According to r²SCAN, the (210) surface of Sc3TlB (Pm-3m) has a surface energy of 1.56 J/m².